Calculated properties

phosphorus at the Σ5 (310)[001] symmetric tilt grain boundary in fcc iridium, one solute atom per 0.94 nm² / RPBE (remark: the same calculation in r2SCAN missed its lab check) / segregation energy at the preferred site with respect to the substitutional position in bulk Ir (negative = exothermic): -2.15 eV